First-principles data

Sc4MgRu3 (P4/mmm); r2SCAN; mean Bader charge on scandium atoms: 1.42 e; mean Bader charge on magnesium atoms: -0.04 e; mean Bader charge on ruthenium atoms: -1.88 e
MnSc2B6 (Pbam, no. 55); r2SCAN; mean Bader charge on scandium atoms: 1.63 e; mean Bader charge on manganese atoms: 0.63 e; mean Bader charge on boron atoms: -0.65 e
Zr2FePdCu2In2 (P-4m2); r2SCAN; mean Bader charge on zirconium atoms: 1.45 e; mean Bader charge on iron atoms: -0.56 e; mean Bader charge on palladium atoms: -1.14 e; mean Bader charge on copper atoms: -0.55 e; mean Bader charge on indium atoms: -0.05 e
ordered Y3AsTe0.5S1.5 (C2/m, no. 12); r2SCAN; mean Bader charge on yttrium atoms: 1.74 e; mean Bader charge on arsenic atoms: -1.97 e; mean Bader charge on tellurium atoms: -1.44 e; mean Bader charge on sulfur atoms: -1.69 e